Calculated properties

With SevenNet-l3i5+D3(BJ) (machine-learned potential), we obtain for Y2LuScO6 in No. 14 a lowest zone-center optical phonon frequency (negative if imaginary) of 45.98 cm⁻¹.